Simulation summary

Compound  Symmetry  Case  Method  Remark  Result  observed
RbKAuAs  Ama2  -  DFT-PBEsol  without LO-TO splitting  top optical phonon 212 cm⁻¹  -
AgZnInS3  Cm  -  DFT (r2SCAN)  -  volume 22.8 Å³ per atom  -
Hf2Co  I4/mcm  -  DFT-PBEsol  without LO-TO splitting  top optical phonon 226 cm⁻¹  -
Cd2Zn3Se5  Imm2  -  DFT (r2SCAN)  -  lowest optical phonon at the zone centre (negative if imaginary) 40.13 cm⁻¹; mean lattice thermal conductivity at 300 K 6.204 W/(m K); mean lattice thermal conductivity at 300 K with a single isotope of each element 6.330 W/(m K)  -
MgZn3S4  P-43m  -4.5% biaxial strain in the (001) plane  PET-MAD-S 1.6 (machine-learned potential)  -  energy relative to the unstrained cell 21.91 meV/atom; mean in-plane stress, positive in tension -4.080 GPa  -
Ca3Se2Te  P-3m1  -  DFT (r2SCAN)  -  energy of formation -2.17 eV per atom  -
3R-NbS2  R3m  -  vdW-DF2  -  computed band gap 0.00 eV  NbS2 (2H, P63/mmc): band gap 0 eV (a metal, no gap)
AgTlSnCl5F  P1  -  DFT (LDA)  doubtful: it includes the strain energy of another functional's geometry  energy of formation -1.18 eV per atom  -
ZrIr2Pd  P4/mmm  using the ZrIr2Ni cell parameters  HSE12s  -  computed band gap 0.00 eV  -
CaHgI2  R-3m  -  AM05  doubtful: it includes the strain energy of another functional's geometry  energy of formation -1.21 eV per atom  -
TiCu2Sn  P4/mmm  using the TiCu2Ge cell parameters  DFT (r2SCAN)  -  resistivity times mean free path, ρλ (in the basal plane) 10.54 10⁻¹⁶ Ω m²; resistivity times mean free path, ρλ (along c) 13.79 10⁻¹⁶ Ω m²  -
Li2H4O2BrI  Pmm2  +1% strain along the [001] axis, no transverse cell relaxation  DFT (r2SCAN)  -  energy relative to the unstrained cell 0.179 meV/atom; uniaxial stress, positive in tension 0.397 GPa  -